With DFT (PBEsol), we obtain for CdGeN2 in R-3m an electronic density of states near the Fermi level (within about 0.4 eV) of 0.187 states/eV per atom.
With AM05, we obtain for HfTiAg10 in I4/mmm (-0.5% uniaxial strain along [001]) an electronic density of states near the Fermi level (within about 0.4 eV) of 0.572 states/eV per atom.
With WC, we obtain for Rb2PdPtO4 in C2 (Amm2 order) an electronic density of states near the Fermi level (within about 0.4 eV) of 0.698 states/eV per atom.
Calculations on Ta3W2Nb in Cmmm with r2SCAN meta-GGA yield an electronic density of states near the Fermi level (within about 0.4 eV) of 0.922 states/eV per atom.
Calculations on SnGe5 in P21/m with DFT-LDA yield an electronic density of states near the Fermi level (within about 0.4 eV) of 0.074 states/eV per atom.
Calculations on Cu2ZnSnSe2Te2 in P1 with DFT (PBEsol) yield an electronic density of states near the Fermi level (within about 0.4 eV) of 0.153 states/eV per atom.
With DFT-LDA, we obtain for cubic PuAl3 an electronic density of states near the Fermi level (within about 0.4 eV) of 1.072 states/eV per atom and a largest atomic spin magnetic moment of 4.741 μ_B.
With r2SCAN meta-GGA, we obtain for Al5Ag in Pmma an electronic density of states near the Fermi level (within about 0.4 eV) of 0.341 states/eV per atom.
Calculations on BaCu4Se3 in Cmcm (+3% biaxial strain in the (100) plane) with r2SCAN meta-GGA yield an electronic density of states near the Fermi level (within about 0.4 eV) of 0.069 states/eV per atom, a ΔE vs. the undeformed cell of 10.05 meV atom⁻¹ and a direction-averaged in-plane stress σ_ip (positive for tension) of 2.718 GPa.
Calculations on HfZrTi6N8 in Fmmm (+4.5% shear strain between [100] and [010]) with mBEEF yield an electronic density of states near the Fermi level (within about 0.4 eV) of 0.399 states/eV per atom.
With r2SCAN meta-GGA, we obtain for Ruddlesden–Popper Sr3Ru2O7 in I4/mmm an electronic density of states near the Fermi level (within about 0.4 eV) of 0.258 states/eV per atom, a spin polarization around the Fermi energy of -82.55 % and a largest atomic spin magnetic moment of 1.252 μ_B.
With r2SCAN meta-GGA, we obtain for Fe11Si5 in Pm-3m an electronic density of states near the Fermi level (within about 0.4 eV) of 0.722 states/eV per atom, a spin polarization around the Fermi energy of -10.20 %, a G_H of 98.69 GPa, a Young's modulus (Voigt–Reuss–Hill average) of 209.6 GPa, a single-crystal elastic constant C11 of 149.0 GPa and a single-crystal elastic constant C12 of 45.20 GPa.
With BEEF-vdW, we obtain for V3Cr4 in R-3 (at 5 GPa) an electronic density of states near the Fermi level (within about 0.4 eV) of 0.903 states/eV per atom.
With DFT (PBEsol), we obtain for Cu6Hf2TaAs6 in P-31m an electronic density of states near the Fermi level (within about 0.4 eV) of 0.352 states/eV per atom.
With r2SCAN meta-GGA, we obtain for NiAuZn10 in Imm2 an electronic density of states near the Fermi level (within about 0.4 eV) of 0.232 states/eV per atom.
With r2SCAN meta-GGA, we obtain for eta-Mn3N2 in I4/mmm (no spin) an electronic density of states near the Fermi level (within about 0.4 eV) of 1.615 states/eV per atom and an energy relative to the FM-initialized state of 1012 meV per Mn atom.